DFT results

When the band of the bend of OH bonded to Si (mixed with the rock of CH3 bonded to C; rock of CH2 bonded to C and N; the higher in wavenumber of 2 such; 2 modes per cell) at the reacting site after the step O-H* + SiMe3(NEt2) → O-SiMe2(NEt2)* + CH4 on amorphous SiO2 with 4.1 OH per nm² (1.5 nm² cell) is calculated with rev-vdW-DF2 (remark: such values missed their lab check in r2SCAN+rVV10; one small patch, and a learned potential made the glass; the product may have lower forms), the intensity-weighted ⟨ν̃_harm⟩ is 1203 cm^-1.